First-principles data

* rutile (titanium(IV) oxide), point defect Zn_Ti, charge -1, spin 1/2, about Cs symmetry, nucleus: Zn with 6 O at 2.05 to 2.11 Å, part of the defect, 2.11 Å from the atom with the most spin: HSE06 (remark: this charge is never the stable one; the isotropic part lacks core polarization) principal component of A(⁶⁷Zn) with the smallest absolute value -9.38 MHz, zinc-67 hyperfine interaction along the principal axis of intermediate coupling strength -9.48 MHz, largest-magnitude principal value of the ⁶⁷Zn hyperfine tensor -11.1 MHz
* wurtzite zinc oxide, substitutional Tc on the Zn site, charge +1, spin 2, about Cs symmetry, nucleus: Zn with 4 O at 1.95 to 1.96 Å, 3.41 Å from the atom with the most spin, mean of 2 alike: HSE06 (remark: the isotropic part lacks core polarization) principal component of A(⁶⁷Zn) with the smallest absolute value 2.42 MHz, zinc-67 hyperfine interaction along the principal axis of intermediate coupling strength 2.73 MHz, largest-magnitude principal value of the ⁶⁷Zn hyperfine tensor 3.30 MHz
* monoclinic gallium sesquioxide, Zn_Ga-Al_Ga associate, charge +1, spin 1, on the Ga site with 4 O at a mean 1.84 Å and the Ga site with 6 O at a mean 2.00 Å, about C1 symmetry, nucleus: Zn with 4 O at 1.85 to 2.02 Å, part of the defect, 2.02 Å from the atom with the most spin: HSE06 (remark: the isotropic part lacks core polarization) principal component of A(⁶⁷Zn) with the smallest absolute value -10.9 MHz, zinc-67 hyperfine interaction along the principal axis of intermediate coupling strength -12.5 MHz, largest-magnitude principal value of the ⁶⁷Zn hyperfine tensor -13.2 MHz
* C-type yttrium sesquioxide, point defect Zn_Y, charge -2, spin 1/2, on the Y site with 6 O at a mean 2.28 Å, about C1 symmetry, nucleus: Zn with 3 O at 2.00 to 2.07 Å, part of the defect and with the most spin: HSE06 (remark: this charge is never the stable one; the isotropic part lacks core polarization) principal component of A(⁶⁷Zn) with the smallest absolute value 291 MHz, zinc-67 hyperfine interaction along the principal axis of intermediate coupling strength 295 MHz, largest-magnitude principal value of the ⁶⁷Zn hyperfine tensor 329 MHz